DFT results

## YTiSi (P4/nmm), Al_Si center, 25% Al-doped
DFT (PBEsol) results
lattice constant a: 4.016 Å
lattice constant c: 7.577 Å
mean distance from the doped site to its 9 nearest neighbours: 2.883 Å
change in volume per atom: 2.188 %

## BaPCl (Cc)
DFT (PBEsol) results
remark: doubtful
mean electron effective mass: 0.51 electron masses

## Zr2CS MAX phase (P63/mmc), Hf substituting for Zr, 1 in 16
DFT (PBEsol) results
substitution energy: 0.1 eV

## CuYOS (R3m), (11-20)-oriented surface, 5.7-Å-thick slab
DFT (PBEsol) results
mean distance to the nearest neighbour: 2.119 Å
distance between the film's outermost nuclei: 4.402 Å
shortest distance between two atoms: 2.040 Å

## SnSiGeO6 (P1)
B3LYP results
calculated band gap: 5.0 eV

## TiSn2S6 (C2/m), Al substituting for Sn, 1 in 6
PBE+D3(BJ) results
lattice constant a: 12.80 Å
lattice constant b: 3.557 Å
lattice constant c: 8.235 Å
mean distance from the doped site to its 6 nearest neighbours: 2.438 Å
change in volume per atom: -3.701 %

## CuSi2N3 (Cmc21), (110)-oriented surface, 4.7-Å-thick slab
HSE06 hybrid DFT results
calculated smallest direct gap: 4.275 eV

## trigonal Te, V_Te^0 center, 27-site supercell, all Δμ = 0 relative to the elemental phases
PBE+rVV10L results
remark: doubtful: it includes the strain energy of another functional's geometry
formation energy: 0.5 eV
observed: Te (P3121): vacancy formation energy 0.8 eV (single crystal, approximate, from quenched-in acceptor concentration attributed to vacancies, quenching)

## W2SSe3 (P21/m), 2D form, layer count 1
HSE06@PBE results
calculated smallest direct gap: 2.186 eV

## HfTi3O8 (Cmmm), N_O center (site 2 of 3), 6.25% N-doped
DFT (PBEsol) results
lattice constant a: 6.566 Å
lattice constant b: 6.648 Å
lattice constant c: 6.058 Å
mean distance from the doped site to its 3 nearest neighbours: 2.026 Å
change in volume per atom: 0.838 %

## CrB-type VB (Cmcm), (001) surface, 5.9 Å film
PW91 results
remark: doubtful: it includes the strain energy of another functional's geometry
surface energy: 3.8 J/m²

## Ge3SiO8 (Cmmm)
HSE06@PBE results
calculated widest gap near the Fermi level: 4.291 eV
calculated gap between filled and empty levels: 4.291 eV